4H-SiC, Cu_Si, 4H polytype, charge 0, spin 3/2, on the hexagonal site of Si, about C3v symmetry, nucleus: C with 4 Si at 1.88 to 1.89 Å, 4.75 Å from the atom with the most spin, mean of 3 alike; HSE06; isotropic ¹³C hyperfine coupling a: 3.96 MHz; axial ¹³C hyperfine coupling b (A∥ = a + 2b): 1.24 MHz; net spin on the atom (in its Voronoi cell): 0.032 electrons; net s spin on the atom (in its PAW sphere): 0.002 electrons; net p spin on the atom (in its PAW sphere): 0.018 electrons
cubic diamond (C), Al_C, charge +1, spin 1, about C3v symmetry, nucleus: C with 4 C at 1.50 to 1.56 Å, 1.5 Å from the atom with the most spin, mean of 6 alike; HSE06 (remark: probably depends on the cell's size); isotropic ¹³C hyperfine coupling a: -3.65 MHz; axial ¹³C hyperfine coupling b (A∥ = a + 2b): 1.81 MHz; net spin on the atom (in its Voronoi cell): 0.022 electrons; net s spin on the atom (in its PAW sphere): -0.001 electrons; net p spin on the atom (in its PAW sphere): 0.015 electrons